Simulation summary

| Crystal | Case | Theory | Remark | Arrhenius activation energy referenced to the adsorbed state at 250 °C [eV] | log10 of the forward rate constant from the adsorbed state (s⁻¹) at 250 °C | log10 of the probability of reaction per gas-surface collision at 250 °C |
|---|---|---|---|---|---|---|
| a-SiO₂ (4.1 OH/nm²) | reaction O-H* + HfCp(NMe2)3 → O-Hf(C5H5)(NMe2)2* + HNMe2 (HfCp(NMe2)3 = (cyclopentadienyl)tris(dimethylamido)hafnium) at a full inhibitor layer of butyl(dimethylamino)dimethylsilane (bound by SiMe2(nBu)(NMe2) + H* → SiC6H15* + C2H7N; 2.1 per nm²), 1.45 nm² cell, gas at 10 Pa | transition-state theory on rev-vdW-DF2//r2SCAN+rVV10 | not checked against measurements; an unconfirmed saddle; one patch of a glass that a learned potential made; the slab has a lower form; with estimated vibrations | 1.02 | 1.0 | -12.9 |